Crystal	Space group	System	Method	m$_e$* [m_e]
monoclinic ordered Ta$_{0.5}$Nb$_{0.5}$I$_3$Br	C2	-1.5% strain applied along the [010] axis	HSE06+D3	1.47
LiO	Cmce	-	HSE06	1.00